First-principles data

DFT (r2SCAN) run on orthorhombic NaCuH2S2 [Pccm, #49], (010) biaxial strain, ε = -0.5% (remark: doubtful) finished: hole effective mass (harmonic mean over directions) = 1.569 mₑ